Computed values

ScHf2ZrN (space group Cmcm); revTPSS (remark: doubtful: it includes the strain energy of another functional's geometry); energy of mixing from ScZr3N and ScHf3N in the Cmcm structure -15.10 meV/atom